First-principles data

compound	space group	system	functional	remark	result
AgAl5	P-3m1	-	GGA-PBEsol	-	calculated band gap Eg 0.00 eV
CaIrPtSn4Sr	Amm2	+0.5% (001) biaxial strain	HSE	-	volume per atom 23.6 Å^3/atom
Y2CoWO6	R-3	-	r²SCAN	doubtful: the run may have ended in a false, metastable or unconverged electronic or spin state	calculated band gap Eg 0.00 eV
GaAlP2	P3m1	-	GGA-PBEsol	-	static εr 11.5
Cl6K2NaY	R-3	-1.5% (0001) biaxial strain	HSE	-	strain component in the direction normal to (0001) 1.677 %
Au2CdSiSe2Te2	Fmm2	-	HSE	-	calculated band gap Eg 0.33 eV
CuNi5P	P4/mmm	-	RPA@PBEsol	doubtful: it includes the strain energy of another functional's geometry	ΔEf -0.15 eV per atom
GaPd2SbTi2	Ama2	at 2.5 gigapascals	HSE	-	calculated band gap Eg 0.91 eV